Computed values

| Compound | Symmetry | Case | Functional | Result |
|---|---|---|---|---|
| antiperovskite ZnCNi3 | - | - | GGA-PBE | electronic DOS in a window of about ±0.2 eV centered on the Fermi energy 0.840 states/eV per atom; directionally averaged bare plasma frequency 3.503 eV; orientationally averaged ρλ figure of merit 11.04 10⁻¹⁶ Ω m² |
| tetragonal InAlPI | P4mm, No. 99 | at the lattice parameters of InGaPI | rev-vdW-DF2 | electronic DOS in a window of about ±0.2 eV centered on the Fermi energy 0.357 states/eV per atom; average vF 5.904 10⁵ m/s |